Calculated properties

formula & symmetry & case & method & remark & result \\
\hline
H transfer from CH$_3$CH$_2$OH* to Me-amd* to form HMe-amd* and CH$_3$CH$_2$O* on Ir(111) & - & HMe-amd: N,N'-dimethylacetamidine, Me-amd: N,N'-dimethylacetamidinate & harmonic transition-state theory on optB88-vdW//rev-vdW-DF2 & the same calculation in rev-vdW-DF2 missed its lab check on barriers & log10(k$_f$/s⁻¹) at 200 °C, per site at unit coverages 7.6; log10(k$_f$/s⁻¹) at 300 °C, per site at unit coverages 8.3; log10(k$_f$/s⁻¹) at 400 °C, per site at unit coverages 8.7; log10 of the reverse reaction rate per site in s⁻¹ at unit coverages and 300 °C 13.1 \\
a-SiO$_2$ slab with 4.1 surface OH per nm² & - & reaction [C6H14Si]H* + RuO4 → [C6H14Si]ORuO2(OH)* at a full inhibitor layer of butyl(dimethylamino)dimethylsilane (bound by SiMe2(nBu)(NMe2) + H* → SiC6H15* + C2H7N; 2.1 per nm²), less one molecule per cell,, 1.45 nm² cell & rev-vdW-DF2//r2SCAN+rVV10 & not checked against measurements; one patch of a glass that a learned potential made; the slab has a lower form & E$_{TS}$ − E(separated reactants) 0.66 eV; transition-state energy relative to the adsorbed state 1.05 eV; energy of the adsorbed products relative to the separated reactants -0.81 eV \\
CH$_2$C(C)CH$_2$(ads) → CH$_2$C(C)CH(ads) + H(ads) on the Mo(111) surface & - & - & harmonic transition-state theory on rev-vdW-DF2 & this method missed its lab check on barriers & log10(k$_f$/s⁻¹) at 200 °C 9.1; log10(k$_f$/s⁻¹) at 300 °C 9.8; log10(k$_f$/s⁻¹) at 400 °C 10.3; log10 of the reverse reaction rate per site in s⁻¹ at unit coverages and 300 °C 4.8 \\
Sn in place of one Ru atom 2.2 Å below the Ru/Si-terminated CsCl-type RuSi(110) surface & - & - & r2SCAN+rVV10 on rescaled rev-vdW-DF2 geometries & the same calculation in rev-vdW-DF2 missed its lab check on pure metals; metastable, as a structure with a displaced host atom lies over 1 eV lower & impurity formation energy E$_{form}$ for Sn in place of Ru, relative to the elemental solids α-Sn and Ru 4.25 eV; segregation energy ΔE$_{seg}$ referenced to a like site 4.2 Å beneath the surface (negative values favour this site) -1.16 eV \\
NO adsorbed on Rh(111) & - & 1.01 nm² cell & rev-vdW-DF2 & lies above a mixture of thinner and denser layers in rev-vdW-DF2 & work function Φ at 13.9 nm⁻² 6.48 eV; q$_{Bader}$ per adsorbate (average, 13.9 nm⁻²) -0.37 e \\
solid HfF$_4$ & C2/c & etch reaction HfF4(s) + 3 CH3SH(g) → HfF(SCH3)3(g) + 3 HF(g) & ωB97M-V//r2SCAN+rVV10 & only r2SCAN+rVV10 has a lab check's verdict & overall ΔE per removed atom 5.56 eV \\
a-InGaZnO$_4$ (cooling rate 270 K/ps) & - & O atom (bonded to 2 In and 2 Zn; to 3 In and 1 Zn without the defect; 2.26 Å from the defect) at an O vacancy holding one H (charge +1; as H on metal; the missing O was bonded to 1 In and 3 Zn; nearest metals Zn at 1.9 Å, Zn at 2.3 Å, In at 2.6 Å, Zn at 2.9 Å and Ga at 3.2 Å) & r2SCAN meta-GGA & such values missed their lab check; a learned potential made the glass; includes a lasting rearrangement of the glass & oxygen-17 quadrupolar coupling C_Q 2.66 MHz; EFG asymmetry parameter η 0.84 \\
regular O site near the interface between amorphous InGaZnO$_4$ and amorphous Al$_2$O$_3$ on top of it & - & 3.8 Å into the amorphous InGaZnO4 from interface 1, total charge +1, reaction: O-H → H on another O, sought towards the channel's middle & r2SCAN + harmonic transition-state theory & one path at one site in one model; only H's modes are counted, with one too many at the saddle; no tunnelling; not checked against measurements & factor by which the reverse reaction is faster with hydrogen than with deuterium at 125 °C 2.1; factor by which the reverse reaction is faster with hydrogen than with deuterium at 400 °C 1.5 \\